## amorphous form of InGaZnO$_{4}$, O atom (bonded to 2 In and 1 Ga at 1.86 to 2.21 Å), sample 5, generated by quenching, no defect introduced
LAK on r²SCAN geometries results
remark: such values missed their lab check; a learned potential made the glass
quadrupole coupling C_Q of ¹⁷O: 4.13 MHz